LAK with a full core hole on r2SCAN geometries predicts that an O atom (of a hydroxyl; neighbours Zn at 1.97 Å (which has 4 O), Zn at 1.99 Å (5 O); H at 0.972 Å; 0.97 Å from the defect) at interstitial H (charge +1; as a hydroxyl; nearest metals Zn at 2.4 Å, Zn at 2.5 Å, In at 2.7 Å, Ga at 2.7 Å and Zn at 2.8 Å) in amorphous InGaZnO4 quenched at 3 K/ps (1 eV broadening, energy scale calibrated to ZnO's measured peak) (remark: such values missed their lab check; a learned potential made the glass; includes a lasting rearrangement of the glass) has an O K-edge absorption onset at a cross section of 0.25 Mb of 533.23 eV, a center of mass of the O K-edge XAS spectrum between 528 and 548 eV of 539.36 eV, an energy of the 1st of 3 peaks in the oxygen K-edge X-ray absorption spectrum of 536.7 eV, a hν at the 2nd of 3 O K-edge absorption maxima of 541.5 eV and an energy of the 3rd of 3 peaks in the O K-edge XAS spectrum of 545.0 eV.